1. germanium-doped 2H-WSe2 (P63/mmc) at a doping level of 6.7×10²⁰ atoms/cm³ (2.08% Se-site substitution), bulk layered material, ordered neutral dopants, lattice constants fixed at pristine r2SCAN+rVV10 values, SOC neglected: TASK on r2SCAN+rVV10 geometries (remark: not checked against measurements) unfolded valence-band group velocity relative to the undoped host at the one-hole-per-dopant Fermi level 0.72, spectral weight kept by the valence band after unfolding, at the nominal E_F for one hole per dopant 61 %, germanium share of the valence band at the level one hole per dopant would reach 3.0 %, original-atom share of the valence band before doping at the one-hole-per-dopant level 0.5 %
2. rutile GeO2 (P42/mnm) doped with Zr on 6.25% of the Ge sites (2.2×10²¹ cm⁻³), neutral dopants in a periodic supercell, undoped r2SCAN lattice parameters, without SOC: TASK on r2SCAN geometries (remark: not checked against measurements) CB velocity ratio (doped/undoped, corrected for zone folding, at the E_F expected for 1 e⁻ per dopant) 0.80, Bloch spectral weight of the unfolded CB where E_F would lie if each dopant donated one electron 65 %, Zr contribution to the conduction band at the energy reached by filling it with one electron per dopant 15 %, projected weight of the undoped conduction band on the atom to be replaced, at the level one electron per dopant would reach 3.5 %
3. 2H-CdS (P6₃mc) with Al substituting for 2.78% of the Cd, 5.5×10²⁰ cm⁻³, non-SOC calculation, ordered array of charge-neutral dopants, undoped r2SCAN+rVV10 cell parameters: HSE06 on r2SCAN geometries (remark: not checked against measurements) ratio of doped to pristine band group velocity at the Fermi level, with supercell folding corrected for 1.01, spectral weight of the unfolded band at the Fermi surface 98 %, contribution of aluminum orbitals to the band on the Fermi surface (FS) 1.1 %, Fermi-surface band character from the original atom on the dopant site, before substitution 1.3 %
4. heavily Zn-doped Si3Ge (P-4m2) with 2.08% substitution on the Si sublattice (7.5×10²⁰ cm⁻³), chemically ordered alloy, supercell of neutral dopants, mm2 dopant site with 2 Si and 2 Ge nearest neighbors, lattice constants from undoped r2SCAN, SOC not included: TASK on r2SCAN geometries (remark: not checked against measurements; another form is close in energy, and other methods may prefer it; the mass is rough, as the band is strongly mixed) ratio of doped to pristine band group velocity at the Fermi level, with supercell folding corrected for 0.88